r²SCAN run on Ba2As7Br (P21/m) finished: r2SCAN-calculated ε_inf = 7.09
r²SCAN run on LiZr₂N₃ (R3m, no. 160) finished: r2SCAN-calculated ε_inf = 7.44